{"compound": "monoclinic Li2TaSbO6", "space_group": "P2/c, no. 13", "method": "DFT (r2SCAN)", "heat of formation [eV per atom]": -2.38}
{"compound": "tetragonal La2Bi", "space_group": "I4/mmm, no. 139", "method": "r2SCAN+rVV10", "heat of formation [eV per atom]": -0.93}
{"compound": "zircon-type LuAsO4", "method": "r2SCAN+rVV10", "heat of formation [eV per atom]": -2.64}
{"compound": "Na3LuTiO5", "space_group": "C2/m", "method": "hybrid DFT (HSE06)", "heat of formation [eV per atom]": -2.63}
{"compound": "PdCuAl4", "space_group": "P4/mmm", "method": "DFT (r2SCAN)", "heat of formation [eV per atom]": -0.42}
{"compound": "SrSn2P2", "space_group": "R-3m", "method": "DFT (r2SCAN)", "heat of formation [eV per atom]": -0.60}
{"compound": "SrCu2", "space_group": "Imma", "method": "DFT (r2SCAN)", "heat of formation [eV per atom]": 0.01}
{"compound": "CrTh2N3", "space_group": "Immm", "method": "r2SCAN+rVV10", "heat of formation [eV per atom]": -1.68}
{"compound": "rhombohedral NaCaHF2", "space_group": "R-3m, no. 166", "method": "DFT (r2SCAN)", "heat of formation [eV per atom]": -2.62}
{"compound": "tetragonal CaIrSi3", "space_group": "I4mm, no. 107", "method": "r2SCAN+rVV10", "heat of formation [eV per atom]": -0.67}
{"compound": "monoclinic BiBrF2", "space_group": "C2/m, no. 12", "method": "optB86b-vdW", "heat of formation [eV per atom]": -1.80}
{"compound": "hexagonal Rh2SbTe2", "space_group": "P63/mmc, no. 194", "method": "DFT (r2SCAN)", "heat of formation [eV per atom]": -0.45}
{"compound": "TaH2", "space_group": "Pnma", "method": "DFT (r2SCAN)", "heat of formation [eV per atom]": -0.07}
{"compound": "tetragonal CsPt2Ge2", "space_group": "I4/mmm, no. 139", "method": "r2SCAN+rVV10", "heat of formation [eV per atom]": -0.48}
{"compound": "Ca2Pd2Pt2As3", "space_group": "I-4m2", "method": "DFT (r2SCAN)", "heat of formation [eV per atom]": -0.91}
{"compound": "monoclinic NaBiO2", "space_group": "C2/c, no. 15", "method": "DFT (r2SCAN)", "heat of formation [eV per atom]": -1.48}
{"compound": "LiScZrAl3", "space_group": "R-3m", "method": "DFT (r2SCAN)", "heat of formation [eV per atom]": -0.42}
{"compound": "K2Pt", "space_group": "I4/mcm", "method": "DFT (r2SCAN)", "heat of formation [eV per atom]": -0.01}
{"compound": "IrIBr2", "space_group": "C2/m", "method": "r2SCAN+rVV10", "heat of formation [eV per atom]": -0.32}
{"compound": "monoclinic Zn4Sb2S7", "space_group": "Cm, no. 8", "method": "r2SCAN+rVV10", "heat of formation [eV per atom]": -0.65}
{"compound": "tetragonal Na2CdSe2", "space_group": "P-4m2, no. 115", "method": "r2SCAN+rVV10", "heat of formation [eV per atom]": -0.93}
{"compound": "MgH2", "space_group": "Pbcn", "experimental value": "MgH2 (P42/mnm): formation enthalpy = -76.1 kJ/mol (298 K)", "method": "r2SCAN+rVV10", "heat of formation [eV per atom]": -0.26}
{"compound": "rock-salt CsH", "space_group": "Fm-3m", "experimental value": "formation enthalpy = -13.5 kcal/mol (rock-salt)", "method": "DFT (r2SCAN)", "heat of formation [eV per atom]": -0.26}
{"compound": "monoclinic SiB3N3H4", "space_group": "C2, no. 5", "method": "r2SCAN+rVV10", "heat of formation [eV per atom]": -0.76}